Q: What does r2SCAN+rVV10 give for polar orthorhombic (Pca21) HfO2 with Sc on 6.25% of the cation sites and compensating vacancies on 1.56% of the O sites ((111) film at +1% biaxial strain, one quasi-random Hf30Sc2O63 cell, single domain, axis 1 the long one and 3 along the polarization as counted from fluorite)?
A: The clamped-ion piezoelectric coefficient e33 is 0.58 C/m2, the ionic contribution to the piezoelectric coefficient e33 is -1.72 C/m2 and the unrelaxed-ion elastic constant C33 is 439 GPa.

Task: estimate the r2SCAN+rVV10 result for a polar tetragonal (P4mm) BaTiO$_{3}$(001) slab between the (001) faces of two short-circuited aluminum electrodes (17 cation planes thick, ending in BaO, fcc Al strained to fit the film, abrupt single-domain model) (remark: not checked against measurements; an electrode reconstructed; sensitive to spin; carriers spilled into the film in r2SCAN+rVV10, so barriers and fields reflect a pinned band edge, not the interface; rough, as the potential in the film isn't linear).
Answer: normal component of the electric field within the film (negative if directed against the polarisation) 0.0 MV/cm

Q: What does ωB97M-V//ωB97X-D3(BJ) give for gaseous Rh(MeCp)(C2H4) (name: (ethylene)(methylcyclopentadienyl)rhodium)?
A: The singlet–triplet electronic energy gap (E$_{T}$ − E$_{S}$) is 0.38 eV.

Task: estimate the RPBE result for Pt incorporated on the Al sublattice in β-NiAl (remark: not checked against measurements).
Answer: relaxation volume 2.9 Å³, slope of the defect formation energy versus biaxial strain in the (001) plane (tensile positive) -19 meV/% and strain derivative of the defect formation energy under uniaxial tension along [100] -6 meV/%